DFT results

Crystal; Symmetry; System; Theory; Remark; Result; experiment
Cd3InSbTe3; R3m; -; HSE; -; "calculated smallest direct band-gap energy Eg,dir 0.99 eV; calculated E_gap with SO coupling 0.73 eV"; -
LiCdZnGaO4; Pc; interstitial H; the study of a defect in DD-RSH-CAM (with r2SCAN's lattice and size correction); -; ΔE_form(H_i, q = +1, EF = E_VBM) from DD-RSH-CAM with a H2(g) reservoir -2.95 eV; -
B4BeC4Li2; P21/m; -; HSE; -; calculated bandgap 1.19 eV; -
ErGeSe3; R-3; -; HSE06+D3; -; "calculated density 6.24 g cm⁻³; ΔE vs. competing phases 40 meV atom⁻¹"; -
CeOSi; Cmcm; -; r²SCAN; -; magnetization M 0.00 μB/atom; -
C3Ta4; Pm-3m; -; r²SCAN; -; compression modulus 309 GPa; -
CdI2-type IrTe2; -; -; GGA-PBEsol; -; compression modulus 67 GPa; bulk modulus = 126 GPa
N10OZr8; R-3m; -; r²SCAN; -; calculated bandgap 1.54 eV; -
Hf4LiO39ScZr15; P1; -; G₀W₀@r2SCAN (with r2SCAN's spin-orbit coupling added); -; "smallest direct bandgap in single-shot GW (G₀W₀) with spin–orbit effects 2.70 eV; lowest direct bandgap relative to the fundamental bandgap (one-shot GW with spin-orbit interaction) 0.00 eV"; -
Ga2SiO4F2; Pnma; -; r²SCAN; -; volume per atom 10.3 A^3/atom; -
Ga3O3N; R-3m; (10-10) surface; r²SCAN; may be polar; E_surf 2.34 J/m²; -
Al4SiS8; F-43m; -; r2SCAN+rVV10; -; magnetization M 0.00 μB/atom; -
Al3CsIr4Sn; P4/nmm; -; r2SCAN+rVV10; -; "calculated density 10.79 g cm⁻³; cohesive energy of the solid 5.82 eV atom⁻¹; electronic density of states at the Fermi level N(EF) 0.252 per eV per atom"; -
Ag2Al2AuGa4Li3O12; C2/m; -; r²SCAN; -; "shear modulus 68 GPa; E 178 GPa"; -
KVCl3; P63/mmc; -; r2SCAN+rVV10; -; volume per atom 24.0 A^3/atom; -
NaPrTe2; I41/amd; (100) surface; band alignment in G0W0 (on r2SCAN's bands); 4f levels left out; "G0W0 ionization potential 5.70 eV; EA (G0W0, most stable surface) 3.49 eV"; -